Relaxed structures from a DFT study of the reaction O-H* + YCp3 → O-Y(C5H5)2* + CpH (first ligand exchange) on hydroxylated α-Al2O3(0001), with 15.3 bridging OH per nm²

They can include metastable forms, forms that only their symmetry keeps from distorting, and reference structures, such as a clean host or a free molecule. Many lattices were held, and may come from another functional. Learned potentials proposed many of the starting structures, and made any amorphous part.

A slab (49 Al, 15 C, 36 H, 84 O and 1 Y atoms), relaxed in r2SCAN+rVV10 with the first 35 atoms held:
185
Lattice="12.5758 0 0 -6.2879 10.891 0 0 0 25" pbc="T T F"
Al 0.001 0 6
Al 8.085 1.556 6
Al 3.594 3.112 6
Al -0.897 4.668 6
Al 7.187 6.224 6
Al 2.696 7.78 6
Al -1.796 9.335 6
O 11.002 0.59 6.137
O 1.299 1.069 6.137
O 3.871 1.453 6.137
O 6.511 2.146 6.137
O 9.383 2.625 6.137
O -0.621 3.009 6.137
O 2.019 3.702 6.137
O 4.892 4.181 6.137
O 7.464 4.565 6.137
O -2.472 5.258 6.137
O 0.401 5.737 6.137
O 2.972 6.121 6.137
O 5.612 6.814 6.137
O -4.091 7.293 6.137
O -1.519 7.677 6.137
O 1.121 8.369 6.137
O 3.994 8.848 6.137
O 6.565 9.233 6.137
O -3.37 9.925 6.137
O -0.498 10.404 6.137
O 2.074 10.789 6.137
Al 5.391 1.038 7.002
Al 0.899 2.594 7.002
Al 8.984 4.149 7.002
Al 4.492 5.705 7.002
Al 0.001 7.261 7.002
Al -4.491 8.817 7.002
Al 3.594 10.373 7.002
Al 2.696 0.519 7.278
Al 10.779 2.075 7.279
Al 6.289 3.631 7.278
Al 1.798 5.187 7.277
Al -2.695 6.743 7.278
Al 5.39 8.298 7.279
Al 0.899 9.855 7.279
O 4.276 0.066 8.279
O 6.788 0.559 8.277
O 9.598 0.931 8.278
O -0.216 1.622 8.279
O 2.296 2.114 8.275
O 5.108 2.487 8.275
O 7.869 3.178 8.279
O 10.38 3.671 8.275
O 0.616 4.044 8.276
O 3.377 4.734 8.278
O 5.89 5.227 8.276
O 8.7 5.6 8.276
O -1.113 6.291 8.277
O 1.398 6.783 8.276
O 4.21 7.155 8.276
O 6.971 7.846 8.279
O -3.093 8.338 8.276
O -0.282 8.711 8.277
O 2.479 9.402 8.279
O 4.991 9.894 8.276
O -4.774 10.267 8.277
Al 3.596 3.109 9.146
Al -0.898 4.667 9.144
Al 2.698 7.779 9.147
Al -1.795 9.334 9.149
Al -6.288 10.889 9.15
Al 8.086 1.555 9.153
Al 7.188 6.222 9.151
Al 5.39 1.037 9.607
Al 0.895 2.593 9.605
Al 8.979 4.149 9.608
Al 4.492 5.704 9.605
Al -0.002 7.263 9.605
Al -4.494 8.818 9.606
Al 3.59 10.375 9.609
O 8.359 0.12 10.463
O 11.187 0.479 10.465
O 1.112 0.965 10.462
O 3.869 1.676 10.457
O 6.695 2.033 10.465
O 9.195 2.517 10.46
O -0.624 3.234 10.457
O 2.203 3.585 10.461
O 4.708 4.071 10.456
O 7.462 4.791 10.461
O -2.287 5.149 10.457
O 0.216 5.631 10.457
O 2.973 6.348 10.454
O 5.796 6.702 10.465
O 8.296 7.188 10.462
O -1.52 7.902 10.46
O 1.303 8.255 10.47
O 3.807 8.744 10.461
O 6.564 9.458 10.46
O -3.186 9.813 10.463
O -0.684 10.297 10.463
Al 2.696 0.517 11.38
Al 10.778 2.074 11.39
Al 6.291 3.628 11.389
Al 1.8 5.185 11.37
Al -2.697 6.742 11.379
Al 5.393 8.299 11.382
Al 0.899 9.853 11.391
Al 12.554 0.024 11.717
Al 8.063 1.576 11.722
Al 3.577 3.128 11.709
Al -0.918 4.684 11.704
Al 7.163 6.242 11.719
Al 2.675 7.798 11.711
Al -1.818 9.356 11.715
O 6.937 0.441 12.606
H 4.826 0.6 12.642
O 9.604 1.102 12.567
O -0.424 1.544 12.624
O 2.461 1.998 12.619
H 0.323 2.168 12.644
O 5.112 2.66 12.566
O 7.66 3.099 12.62
O -2.057 3.564 12.58
H 8.416 3.713 12.644
O 0.623 4.212 12.559
O 3.18 4.662 12.592
O 6.036 5.112 12.603
H 3.942 5.268 12.619
O 8.706 5.773 12.566
O -1.314 6.215 12.605
O 1.56 6.657 12.61
H -0.563 6.836 12.633
O 4.213 7.329 12.571
O 6.763 7.766 12.622
O -2.945 8.223 12.601
H 7.518 8.381 12.642
O -0.282 8.883 12.579
O 2.273 9.316 12.622
O 5.145 9.778 12.607
O -4.768 10.44 12.564
O -2.219 10.877 12.62
H 3.022 9.937 12.651
H 2.901 1.679 13.414
H 6.408 4.831 13.443
H 2.004 6.337 13.403
H -2.554 7.943 13.432
H 5.555 9.495 13.43
H 7.309 0.176 13.452
H 9.775 1.344 13.479
H 5.266 2.909 13.478
H -1.764 3.319 13.462
H 0.764 4.476 13.47
H 8.847 6.028 13.479
H 4.368 7.641 13.464
H -0.152 9.192 13.478
H -4.603 10.713 13.467
H -1.524 5.283 14.547
H 2.486 3.629 14.583
H 1.463 8.125 14.664
H -0.245 2.956 15.098
H 3.759 5.88 15.222
C -1.386 4.84 15.528
C 2.672 3.969 15.594
H -1.055 7.962 15.596
C 1.173 8.022 15.704
C -0.706 3.623 15.819
C 3.354 5.17 15.933
C -0.156 7.964 16.199
C -1.852 5.374 16.748
C 2.362 3.296 16.792
Y 0.852 5.559 16.766
C 2.045 8.014 16.814
H 3.124 8.055 16.767
H 1.847 2.35 16.869
H -2.408 6.293 16.866
C -0.737 3.434 17.216
C 3.441 5.24 17.338
C -0.098 7.891 17.606
H -0.317 2.599 17.759
C -1.429 4.527 17.793
C 2.807 4.089 17.872
H 3.908 6.027 17.913
C 1.27 7.906 17.987
H -0.943 7.842 18.28
H -1.645 4.656 18.846
H 2.732 3.836 18.923
H 1.648 7.888 19.002

A slab (49 Al, 15 C, 36 H, 84 O and 1 Y atoms), relaxed in r2SCAN+rVV10 with the first 35 atoms held:
185
Lattice="12.5758 0 0 -6.2879 10.891 0 0 0 25" pbc="T T F"
Al 0.001 0 6
Al 8.085 1.556 6
Al 3.594 3.112 6
Al -0.897 4.668 6
Al 7.187 6.224 6
Al 2.696 7.78 6
Al -1.796 9.335 6
O 11.002 0.59 6.137
O 1.299 1.069 6.137
O 3.871 1.453 6.137
O 6.511 2.146 6.137
O 9.383 2.625 6.137
O -0.621 3.009 6.137
O 2.019 3.702 6.137
O 4.892 4.181 6.137
O 7.464 4.565 6.137
O -2.472 5.258 6.137
O 0.401 5.737 6.137
O 2.972 6.121 6.137
O 5.612 6.814 6.137
O -4.091 7.293 6.137
O -1.519 7.677 6.137
O 1.121 8.369 6.137
O 3.994 8.848 6.137
O 6.565 9.233 6.137
O -3.37 9.925 6.137
O -0.498 10.404 6.137
O 2.074 10.789 6.137
Al 5.391 1.038 7.002
Al 0.899 2.594 7.002
Al 8.984 4.149 7.002
Al 4.492 5.705 7.002
Al 0.001 7.261 7.002
Al -4.491 8.817 7.002
Al 3.594 10.373 7.002
Al 2.695 0.519 7.279
Al 10.78 2.075 7.279
Al 6.289 3.631 7.279
Al 1.798 5.187 7.278
Al -2.695 6.743 7.278
Al 5.391 8.299 7.279
Al 0.899 9.855 7.278
O 4.276 0.067 8.279
O 6.788 0.559 8.277
O 9.598 0.932 8.278
O -0.215 1.622 8.279
O 2.296 2.115 8.277
O 5.108 2.487 8.277
O 7.869 3.178 8.279
O 10.381 3.671 8.276
O 0.617 4.044 8.276
O 3.378 4.733 8.279
O 5.89 5.225 8.276
O 8.7 5.599 8.277
O -1.114 6.291 8.277
O 1.398 6.784 8.275
O 4.209 7.155 8.276
O 6.971 7.846 8.278
O -3.093 8.338 8.275
O -0.282 8.711 8.278
O 2.478 9.402 8.279
O 4.991 9.894 8.276
O -4.774 10.267 8.277
Al 3.595 3.11 9.149
Al -0.896 4.667 9.145
Al 7.188 6.222 9.149
Al 2.697 7.778 9.148
Al -1.796 9.335 9.149
Al 8.086 1.554 9.151
Al -6.286 10.889 9.151
Al 5.388 1.038 9.607
Al 0.897 2.592 9.607
Al 8.98 4.15 9.606
Al 4.491 5.705 9.605
Al -0.003 7.264 9.604
Al -4.494 8.818 9.607
Al 3.591 10.374 9.607
O 8.36 0.121 10.462
O 11.187 0.478 10.463
O 1.111 0.963 10.463
O 3.867 1.678 10.459
O 6.697 2.033 10.464
O 9.197 2.52 10.463
O -0.622 3.234 10.457
O 2.202 3.589 10.466
O 4.706 4.074 10.462
O 7.463 4.788 10.461
O -2.289 5.145 10.462
O 0.214 5.635 10.457
O 2.969 6.344 10.456
O 5.801 6.699 10.457
O 8.3 7.186 10.46
O -1.523 7.901 10.459
O 1.305 8.254 10.471
O 3.806 8.741 10.458
O 6.563 9.457 10.458
O -3.185 9.815 10.461
O -0.684 10.299 10.462
Al 2.694 0.516 11.387
Al 10.782 2.072 11.381
Al 6.292 3.629 11.383
Al 1.797 5.185 11.375
Al -2.696 6.742 11.386
Al 5.395 8.296 11.381
Al 0.899 9.852 11.386
Al 12.552 0.018 11.722
Al 8.064 1.576 11.719
Al 3.575 3.126 11.715
Al -0.922 4.684 11.705
Al 7.166 6.244 11.716
Al 2.681 7.799 11.714
Al -1.82 9.356 11.715
O 4.228 7.318 12.542
O 6.94 0.442 12.607
H 4.818 0.603 12.645
O 9.605 1.102 12.564
O -0.426 1.542 12.623
O 2.446 2.003 12.605
O 5.117 2.652 12.559
O 7.661 3.097 12.625
O -2.037 3.554 12.61
O 0.619 4.229 12.565
O 3.184 4.657 12.614
O 6.042 5.11 12.607
H 3.945 5.266 12.605
O 8.707 5.769 12.568
O -1.311 6.213 12.607
O 1.573 6.662 12.626
H -0.563 6.837 12.592
O 6.762 7.764 12.617
O -2.948 8.226 12.597
H 7.512 8.384 12.646
O -0.278 8.879 12.565
O 2.278 9.323 12.623
O 5.133 9.777 12.596
H 3.035 9.937 12.635
O -4.769 10.437 12.563
O -2.221 10.876 12.621
H 0.334 2.151 12.659
H 8.416 3.712 12.651
H 7.337 0.159 13.435
H 2.816 1.713 13.444
H -1.615 3.242 13.416
H 6.447 4.824 13.431
H 2.041 6.337 13.403
H 9.779 1.364 13.469
H 5.298 2.892 13.468
H 0.719 4.574 13.454
H 8.86 6.05 13.472
H 4.443 7.521 13.455
H -2.602 7.99 13.463
H -0.153 9.154 13.475
H 5.478 9.503 13.45
H -4.604 10.674 13.477
H 2.183 3.856 14.647
H 2.869 8.304 14.637
H -0.864 7.093 14.657
H 4.111 5.901 14.955
H -0.438 4.084 15.328
C 3.222 7.868 15.567
H 0.567 9.193 15.596
C 1.771 3.895 15.651
C 3.87 6.611 15.739
C -0.709 7.361 15.697
C 0.4 4.004 16.01
C 0.036 8.462 16.192
C 2.519 3.793 16.841
H -1.835 5.767 16.758
Y 1.47 6.31 16.812
C -1.222 6.655 16.807
C 3.113 8.473 16.836
H 3.592 3.685 16.901
H 2.666 9.436 17.04
C 4.137 6.449 17.114
C 0.313 3.985 17.418
H 4.633 5.607 17.575
C 0.016 8.407 17.6
C 3.65 7.59 17.795
C 1.629 3.873 17.933
H -0.593 4.045 18.004
C -0.755 7.277 17.981
H 0.489 9.109 18.274
H 3.731 7.776 18.859
H 1.896 3.8 18.981
H -0.985 6.978 18.997

A slab (49 Al, 15 C, 36 H, 84 O and 1 Y atoms), relaxed in r2SCAN+rVV10 with the first 35 atoms held:
185
Lattice="12.5758 0 0 -6.2879 10.891 0 0 0 25" pbc="T T F"
Al 0.001 0 6
Al 8.085 1.556 6
Al 3.594 3.112 6
Al -0.897 4.668 6
Al 7.187 6.224 6
Al 2.696 7.78 6
Al -1.796 9.335 6
O 11.002 0.59 6.137
O 1.299 1.069 6.137
O 3.871 1.453 6.137
O 6.511 2.146 6.137
O 9.383 2.625 6.137
O -0.621 3.009 6.137
O 2.019 3.702 6.137
O 4.892 4.181 6.137
O 7.464 4.565 6.137
O -2.472 5.258 6.137
O 0.401 5.737 6.137
O 2.972 6.121 6.137
O 5.612 6.814 6.137
O -4.091 7.293 6.137
O -1.519 7.677 6.137
O 1.121 8.369 6.137
O 3.994 8.848 6.137
O 6.565 9.233 6.137
O -3.37 9.925 6.137
O -0.498 10.404 6.137
O 2.074 10.789 6.137
Al 5.391 1.038 7.002
Al 0.899 2.594 7.002
Al 8.984 4.149 7.002
Al 4.492 5.705 7.002
Al 0.001 7.261 7.002
Al -4.491 8.817 7.002
Al 3.594 10.373 7.002
Al 2.696 0.519 7.279
Al 10.78 2.075 7.278
Al 6.288 3.631 7.278
Al 1.798 5.187 7.278
Al -2.694 6.743 7.279
Al 5.39 8.298 7.278
Al 0.899 9.854 7.278
O 4.276 0.067 8.279
O 6.787 0.559 8.276
O 9.598 0.933 8.276
O -0.215 1.623 8.278
O 2.297 2.116 8.277
O 5.107 2.488 8.277
O 7.869 3.179 8.278
O 10.381 3.672 8.277
O 0.617 4.044 8.277
O 3.378 4.733 8.279
O 5.89 5.226 8.276
O 8.7 5.6 8.278
O -1.114 6.29 8.28
O 1.397 6.782 8.275
O 4.209 7.155 8.275
O 6.971 7.846 8.279
O -3.093 8.338 8.277
O -0.284 8.711 8.276
O 2.48 9.402 8.278
O 4.991 9.894 8.275
O -4.774 10.267 8.277
Al 8.086 1.555 9.148
Al -0.895 4.667 9.149
Al 2.697 7.777 9.147
Al -6.287 10.89 9.148
Al 3.596 3.11 9.151
Al 7.187 6.223 9.15
Al -1.796 9.334 9.15
Al 5.388 1.038 9.607
Al 0.899 2.594 9.605
Al 8.979 4.152 9.606
Al 4.49 5.706 9.607
Al -0.002 7.263 9.605
Al -4.494 8.818 9.608
Al 3.59 10.372 9.605
O 8.361 0.124 10.459
O 11.185 0.477 10.459
O 1.112 0.964 10.461
O 3.869 1.678 10.46
O 6.696 2.035 10.463
O 9.196 2.522 10.46
O -0.621 3.235 10.458
O 2.203 3.589 10.469
O 4.705 4.075 10.463
O 7.462 4.79 10.462
O -2.29 5.144 10.47
O 0.214 5.632 10.461
O 2.971 6.345 10.454
O 5.797 6.702 10.462
O 8.298 7.187 10.462
O -1.521 7.9 10.462
O 1.306 8.26 10.457
O 3.808 8.742 10.459
O 6.563 9.457 10.459
O -3.186 9.812 10.465
O -0.684 10.298 10.462
Al 2.696 0.517 11.384
Al 10.778 2.072 11.372
Al 6.289 3.63 11.387
Al 1.803 5.188 11.384
Al -2.698 6.741 11.386
Al 5.391 8.297 11.388
Al 0.901 9.852 11.382
Al 12.554 0.016 11.714
Al 8.061 1.576 11.715
Al 3.575 3.133 11.72
Al -0.918 4.689 11.715
Al 7.162 6.244 11.717
Al 2.677 7.804 11.71
Al -1.818 9.356 11.718
O 6.938 0.442 12.602
H 4.827 0.6 12.641
O 9.603 1.107 12.566
O -0.422 1.547 12.606
O 2.457 1.997 12.614
H 0.332 2.161 12.598
O 5.116 2.655 12.563
O 7.663 3.097 12.622
O -2.025 3.548 12.617
H 8.408 3.723 12.639
O 0.623 4.217 12.571
O 3.17 4.653 12.626
O 6.041 5.11 12.605
O 8.703 5.773 12.574
O -1.317 6.215 12.62
O 1.549 6.671 12.581
H -0.569 6.841 12.597
O 4.213 7.325 12.561
O 6.762 7.765 12.62
O -2.943 8.223 12.605
H 7.512 8.385 12.65
O -0.277 8.878 12.568
O 2.27 9.322 12.617
O 5.139 9.781 12.602
H 3.026 9.935 12.649
O -4.77 10.442 12.568
O -2.217 10.877 12.622
H 3.921 5.274 12.65
H 7.336 0.156 13.429
H 2.881 1.684 13.42
H -1.571 3.22 13.401
H 6.428 4.84 13.443
H 1.917 6.446 13.44
H -2.546 7.942 13.434
H 5.517 9.507 13.443
H 9.744 1.409 13.464
H 5.289 2.91 13.47
H 0.795 4.512 13.467
H 8.823 6.075 13.477
H 4.373 7.57 13.474
H -0.107 9.153 13.47
H -4.624 10.708 13.477
H 1.044 2.432 14.574
H 0.143 6.833 14.635
H 9.514 4.274 14.689
H 2.243 5.171 15.098
H 11.248 1.524 15.424
C 0.736 2.338 15.608
C 0.562 6.582 15.601
C 9.624 4.525 15.738
H -2.555 6.72 15.678
C 1.659 5.707 15.842
C -0.522 1.862 16.062
C -2.701 5.82 16.261
C 1.53 2.605 16.742
H 2.545 2.975 16.725
H 9.301 2.577 16.764
C 9.497 3.638 16.829
Y -0.482 4.436 16.782
C 0.124 7.079 16.845
H -0.694 7.767 16.998
C 1.872 5.659 17.236
C -0.509 1.863 17.472
H 2.639 5.092 17.746
C -2.643 5.723 17.666
C 0.759 2.342 17.894
C 0.91 6.49 17.858
C 9.714 4.365 18.017
H 11.261 1.545 18.119
H -2.471 6.537 18.357
H 1.092 2.439 18.921
H 0.83 6.683 18.921
H 9.674 3.968 19.024

A slab (49 Al, 15 C, 36 H, 84 O and 1 Y atoms), relaxed in r2SCAN+rVV10 with the first 35 atoms held:
185
Lattice="12.5758 0 0 -6.2879 10.891 0 0 0 25" pbc="T T F"
Al 0.001 0 6
Al 8.085 1.556 6
Al 3.594 3.112 6
Al -0.897 4.668 6
Al 7.187 6.224 6
Al 2.696 7.78 6
Al -1.796 9.335 6
O 11.002 0.59 6.137
O 1.299 1.069 6.137
O 3.871 1.453 6.137
O 6.511 2.146 6.137
O 9.383 2.625 6.137
O -0.621 3.009 6.137
O 2.019 3.702 6.137
O 4.892 4.181 6.137
O 7.464 4.565 6.137
O -2.472 5.258 6.137
O 0.401 5.737 6.137
O 2.972 6.121 6.137
O 5.612 6.814 6.137
O -4.091 7.293 6.137
O -1.519 7.677 6.137
O 1.121 8.369 6.137
O 3.994 8.848 6.137
O 6.565 9.233 6.137
O -3.37 9.925 6.137
O -0.498 10.404 6.137
O 2.074 10.788 6.137
Al 5.39 1.038 7.002
Al 0.899 2.594 7.002
Al 8.984 4.149 7.002
Al 4.492 5.705 7.002
Al 0.001 7.261 7.002
Al -4.49 8.817 7.002
Al 3.594 10.373 7.002
Al 2.696 0.519 7.279
Al 10.78 2.075 7.278
Al 6.289 3.631 7.279
Al 1.797 5.187 7.278
Al -2.695 6.743 7.278
Al 5.391 8.299 7.28
Al 0.898 9.855 7.279
O 4.276 0.067 8.279
O 6.788 0.559 8.277
O 9.598 0.932 8.278
O -0.215 1.622 8.279
O 2.296 2.114 8.275
O 5.108 2.487 8.276
O 7.869 3.179 8.28
O 10.381 3.671 8.275
O 0.616 4.043 8.275
O 3.378 4.734 8.278
O 5.89 5.227 8.277
O 8.7 5.599 8.277
O -1.114 6.291 8.278
O 1.398 6.783 8.276
O 4.209 7.155 8.276
O 6.97 7.846 8.28
O -3.094 8.338 8.276
O -0.283 8.711 8.278
O 2.479 9.402 8.28
O 4.99 9.895 8.277
O -4.774 10.267 8.277
Al 3.595 3.109 9.146
Al -0.897 4.666 9.144
Al 2.698 7.778 9.147
Al -1.796 9.335 9.15
Al 8.086 1.555 9.151
Al 7.188 6.223 9.152
Al -6.287 10.889 9.151
Al 5.388 1.038 9.608
Al 0.897 2.592 9.606
Al 8.979 4.151 9.607
Al 4.492 5.705 9.606
Al -0.004 7.263 9.605
Al -4.495 8.818 9.609
Al 3.591 10.374 9.608
O 8.36 0.122 10.461
O 11.186 0.479 10.464
O 1.11 0.963 10.463
O 3.867 1.676 10.458
O 6.697 2.033 10.465
O 9.197 2.521 10.463
O -0.623 3.234 10.456
O 2.205 3.589 10.459
O 4.708 4.072 10.459
O 7.462 4.79 10.462
O -2.289 5.145 10.463
O 0.216 5.63 10.453
O 2.972 6.346 10.456
O 5.795 6.7 10.467
O 8.297 7.186 10.462
O -1.521 7.904 10.46
O 1.302 8.255 10.469
O 3.806 8.742 10.461
O 6.562 9.457 10.461
O -3.186 9.814 10.463
O -0.684 10.299 10.464
Al 2.695 0.516 11.39
Al 10.78 2.075 11.381
Al 6.291 3.629 11.387
Al 1.8 5.185 11.371
Al -2.696 6.743 11.386
Al 5.392 8.297 11.388
Al 0.9 9.854 11.385
Al 12.552 0.02 11.72
Al 8.064 1.577 11.719
Al 3.578 3.125 11.709
Al -0.916 4.688 11.704
Al 7.165 6.243 11.721
Al 2.675 7.798 11.712
Al -1.82 9.355 11.716
O 6.944 0.441 12.611
H 4.812 0.609 12.648
O 9.607 1.105 12.563
O -0.422 1.547 12.623
O 2.441 2.006 12.594
H 0.341 2.152 12.632
O 5.115 2.652 12.559
O 7.661 3.098 12.625
O -2.036 3.561 12.609
O 0.624 4.217 12.556
O 3.186 4.659 12.601
O 6.038 5.109 12.605
H 3.946 5.269 12.622
O 8.707 5.772 12.573
O -1.312 6.218 12.597
O 1.559 6.656 12.608
H -0.565 6.841 12.632
O 4.211 7.329 12.573
O 6.761 7.766 12.621
O -2.949 8.225 12.598
H 7.515 8.382 12.645
O -0.281 8.884 12.579
O 2.271 9.319 12.617
O 5.138 9.78 12.606
H 3.029 9.931 12.647
O -4.771 10.439 12.566
O -2.222 10.875 12.623
H 8.412 3.716 12.655
H 7.352 0.163 13.437
H -1.625 3.247 13.42
H 6.426 4.827 13.439
H 1.995 6.349 13.409
H -2.598 7.952 13.45
H 5.523 9.505 13.443
H 9.771 1.356 13.473
H 2.777 1.748 13.457
H 5.287 2.879 13.474
H 0.763 4.473 13.47
H 8.851 6.035 13.484
H 4.357 7.626 13.473
H -0.157 9.218 13.469
H -4.601 10.681 13.477
H 2.517 3.889 14.528
H -1.775 5.271 14.602
H 1.681 8.145 14.688
H 0.106 2.798 15.091
C 2.118 3.679 15.516
H 3.638 6.458 15.454
H -1.372 7.762 15.476
C -1.711 5.56 15.644
C 1.896 7.841 15.707
C 0.845 3.117 15.816
C -1.509 6.89 16.103
C 2.949 6.977 16.111
C 2.802 3.87 16.735
Y 0.733 5.63 16.743
H -2.004 3.662 16.759
H 3.795 4.282 16.843
C -1.84 4.73 16.775
C 1.251 8.307 16.871
H 0.408 8.983 16.899
C 0.746 2.99 17.216
C -1.493 6.869 17.513
C 2.935 6.9 17.519
H -0.092 2.582 17.765
C 1.95 3.475 17.788
C -1.675 5.525 17.93
C 1.87 7.71 17.99
H 3.618 6.334 18.137
H -1.368 7.721 18.166
H 2.191 3.488 18.844
H -1.731 5.18 18.955
H 1.612 7.88 19.028

A slab (49 Al, 10 C, 30 H, 84 O and 1 Y atoms), relaxed in r2SCAN+rVV10 with the first 35 atoms held:
174
Lattice="12.5758 0 0 -6.2879 10.891 0 0 0 25" pbc="T T F"
Al 0.001 0 6
Al 8.085 1.556 6
Al 3.594 3.112 6
Al -0.897 4.668 6
Al 7.187 6.224 6
Al 2.696 7.78 6
Al -1.796 9.335 6
O 11.002 0.59 6.137
O 1.299 1.069 6.137
O 3.871 1.453 6.137
O 6.511 2.146 6.137
O 9.383 2.625 6.137
O -0.621 3.009 6.137
O 2.019 3.702 6.137
O 4.892 4.181 6.137
O 7.464 4.565 6.137
O -2.472 5.258 6.137
O 0.401 5.737 6.137
O 2.972 6.121 6.137
O 5.612 6.814 6.137
O -4.091 7.293 6.137
O -1.519 7.677 6.137
O 1.121 8.369 6.137
O 3.994 8.848 6.137
O 6.565 9.233 6.137
O -3.37 9.925 6.137
O -0.498 10.404 6.137
O 2.074 10.789 6.137
Al 5.391 1.038 7.002
Al 0.899 2.594 7.002
Al 8.984 4.149 7.002
Al 4.492 5.705 7.002
Al 0.001 7.261 7.002
Al -4.491 8.817 7.002
Al 3.594 10.373 7.002
Al 2.696 0.516 7.279
Al 10.779 2.073 7.279
Al 6.291 3.63 7.278
Al 1.796 5.19 7.277
Al -2.694 6.743 7.278
Al 5.39 8.298 7.278
Al 0.898 9.856 7.279
O 4.272 0.072 8.28
O 6.785 0.562 8.275
O 9.601 0.932 8.277
O -0.213 1.621 8.283
O 2.294 2.119 8.283
O 5.104 2.49 8.277
O 7.872 3.176 8.279
O 10.386 3.664 8.277
O 0.613 4.041 8.282
O 3.373 4.735 8.279
O 5.889 5.224 8.274
O 8.704 5.595 8.276
O -1.114 6.29 8.275
O 1.398 6.783 8.279
O 4.209 7.155 8.273
O 6.974 7.841 8.278
O -3.092 8.338 8.274
O -0.287 8.713 8.273
O 2.48 9.405 8.274
O 4.992 9.893 8.273
O -4.773 10.267 8.277
Al 3.596 3.116 9.14
Al -0.903 4.67 9.142
Al 7.193 6.216 9.15
Al 6.288 10.883 9.146
Al 8.086 1.552 9.157
Al 2.698 7.791 9.158
Al -1.797 9.337 9.157
Al 5.389 1.042 9.61
Al 0.898 2.587 9.603
Al 8.98 4.139 9.61
Al 4.497 5.712 9.595
Al -0.002 7.275 9.602
Al -4.488 8.805 9.607
Al 3.587 10.371 9.61
O 2.981 6.359 10.446
O 1.303 8.276 10.449
O 8.36 0.133 10.452
O 11.191 0.466 10.466
O 1.109 0.956 10.471
O 3.851 1.689 10.462
O 6.692 2.043 10.46
O 9.205 2.515 10.469
O -0.605 3.209 10.49
O 2.183 3.612 10.487
O 4.695 4.079 10.46
O 7.462 4.785 10.457
O -2.281 5.122 10.459
O 0.202 5.62 10.451
O 5.802 6.694 10.454
O 8.309 7.176 10.462
O -1.518 7.892 10.457
O 3.807 8.74 10.457
O 6.561 9.441 10.452
O -3.181 9.799 10.459
O -0.694 10.304 10.457
Al 1.788 5.281 11.334
Al 2.698 0.497 11.36
Al 10.781 2.044 11.402
Al 6.292 3.626 11.399
Al -2.675 6.728 11.384
Al 5.382 8.27 11.378
Al 0.902 9.886 11.393
Al 8.066 1.584 11.734
Al 3.58 3.142 11.691
Al -0.913 4.634 11.708
Al 7.181 6.231 11.716
Al 2.645 7.801 11.748
Al -1.786 9.344 11.737
Al 6.256 10.853 11.711
O -4.756 10.442 12.542
O 4.047 0.006 12.596
O 6.91 0.478 12.566
H 4.816 0.602 12.649
O 9.606 1.088 12.56
O 2.379 2.068 12.613
O 5.086 2.68 12.572
O 7.657 3.105 12.62
H 1.062 3.393 12.631
O -2.007 3.516 12.619
O 3.175 4.7 12.598
O 6.029 5.116 12.574
H 3.953 5.297 12.572
O 8.725 5.757 12.562
O -1.301 6.158 12.586
H -0.46 6.643 12.602
O 1.517 6.69 12.607
O 4.207 7.309 12.564
O 6.768 7.748 12.613
O -2.91 8.206 12.611
H 7.524 8.359 12.629
O -0.243 8.998 12.614
O 2.283 9.344 12.604
O 5.137 9.734 12.599
H 3.035 9.958 12.632
O -0.448 1.447 12.669
H 8.39 3.742 12.662
O 0.672 4.283 12.685
H 0.406 1.878 12.783
H 0.205 8.175 12.855
H 7.115 0.13 13.438
H 2.75 1.74 13.441
H 5.508 9.471 13.445
H 9.764 1.286 13.483
H 5.241 2.903 13.495
H -1.648 3.26 13.473
H 6.289 4.874 13.468
H 8.864 6.006 13.477
H 4.366 7.61 13.461
H -2.541 7.953 13.464
H -4.52 10.511 13.467
Y 1.781 5.501 14.428
H 4.64 5.713 14.47
H 3.508 3.238 14.632
H -0.602 7.742 14.778
H -1.437 5.194 14.96
C 4.251 5.24 15.364
C -0.186 6.973 15.415
C 3.694 3.916 15.456
C -0.622 5.631 15.52
C 0.904 7.147 16.3
C 0.195 4.982 16.478
H 1.457 8.065 16.455
C 4.524 5.663 16.685
C 3.634 3.576 16.821
H 0.116 3.95 16.797
C 1.135 5.919 16.96
H 4.955 6.619 16.96
H 3.247 2.646 17.221
C 4.154 4.643 17.57
H 1.925 5.716 17.667
H 4.214 4.687 18.65
